Computed values

compound & case & method & remark & result \\
\hline
amorphous SiO$_{2}$ with a surface OH concentration of 4.1 per nm² & reaction O-H* + SiH(NMe2)3 → O-SiH(NMe2)2* + HNMe2 (first ligand exchange), A = 1.45 nm² per surface cell & r2SCAN+rVV10 & one patch of a glass that a learned potential made & r(Si-O), bond formed, in the product geometry 1.69 angstrom; r(H-O), bond formed, in the product geometry 0.97 angstrom \\
Si(100)-(2×1), with one F on each dimer atom & etch step (*Si)2(*SiF)SiF + MeOH(g) → (*Si)2(*SiF)Si(OCH3) + HF(g) (MeOH replacing F), 1.18 nm² cell & r2SCAN+rVV10 & - & length of the new silicon–oxygen bond in the reaction product 1.64 angstrom \\
hydroxylated α-Al$_{2}$O$_{3}$(0001) with 15.3 bridging OH/nm² & reaction O-H* + SiPh(OMe)3 → O-SiPh(OMe)2* + MeOH (first ligand exchange), A = 1.37 nm² per surface cell & r2SCAN+rVV10 & - & r(Si-O), bond formed, in the product geometry 1.61 angstrom \\